Calculated properties

At the r2SCAN+U level, monoclinic Mg3V2O5 (P21/m, monoclinic) shows a magnetic moment of 0.00 μ_B/atom.